formula, symmetry, theory, result
TaFeO₄, No. 13, r2SCAN+U, Fe root mean square displacement (1D RMSD) at 298 K 0.065 Å; Ta root mean square displacement (1D RMSD) at 298 K 0.056 Å; O root mean square displacement (1D RMSD) at 298 K 0.071 Å
Ca₅Sb₂Te₂, No. 64, r2SCAN+rVV10, Ca root mean square displacement (1D RMSD) at 298 K 0.113 Å; Sb root mean square displacement (1D RMSD) at 298 K 0.093 Å; Te root mean square displacement (1D RMSD) at 298 K 0.115 Å
Mn₂MgO₄, No. 88, r2SCAN+U, Mg root mean square displacement (1D RMSD) at 298 K 0.073 Å; Mn root mean square displacement (1D RMSD) at 298 K 0.065 Å; O root mean square displacement (1D RMSD) at 298 K 0.075 Å
AlCo₈, No. 139, r²SCAN, Co root mean square displacement (1D RMSD) at 298 K 0.066 Å; Al root mean square displacement (1D RMSD) at 298 K 0.071 Å